Calculated properties

Pt4MgCa2Si3 in P-4m2, Si-site Pb (4-fold site), 1 out of 12; DFT-PBEsol; density of states within about 0.4 eV of the Fermi energy: 0.491 states/eV per atom
Mn3MoTi2, (110)-oriented film, thickness ~8 Å, Co replacing the outermost Mn atoms; hybrid DFT (HSE06); density of states within about 0.2 eV of the Fermi energy: 0.510 states/eV per atom
Sc4Sb3Te in Cmmm; DFT-PBEsol; ΔEf: -1.1 eV/atom
(100) GaNiPt4 surface in Cmmm, 7.8 Å slab; PBEsol+SOC; magnetization M: 0.1 μ_B/atom
Hf3ZrC2N2 in C2/m, neutral C vacancy, 32-atom cell, from the pure elements; DFT-PBEsol; formation energy: 1.6 eV
La2CrO6 in C2/c, F substituting for O (site 3 of 3), 1 in 24; DFT-PBEsol; net spin magnetic moment per cell: 1 μ_B; maximum spin magnetic moment on a single atom: 0.269 μ_B
Bi2In2Sb2Te9 in C2/m, sheet, 1 layer; r2SCAN+D3(BJ); EA: 4.7 eV
CaFeCoC2 in I-4m2, Cd substituting for Ca, 1 in 5; DFT (LDA) (remark: doubtful: it includes the strain energy of another functional's geometry); substitution energy: 3.2 eV